fluorinated α-Al$_{2}$O$_{3}$(0001) with 15.3 F/nm², reaction Al(SCH3)3* → Al vacancy + Al(SCH3)3(g) at a top Al atom (originally bonded to 3 O and 3 F), 1.37 nm² cell | r2SCAN+rVV10 (remark: not checked against measurements) | E$_{des}$ of the etch product: 1.40 eV
In-Ga-Zn oxide (amorphous, 10:1:1 metal atomic ratio), O atom (bonded to 3 In at 2.04 to 2.11 Å), defect-free, quenched sample 5 | r²SCAN (remark: such values missed their lab check; a learned potential made the glass) | ¹⁷O quadrupole coupling constant (C_Q): -3.65 MHz | EFG tensor asymmetry: 0.81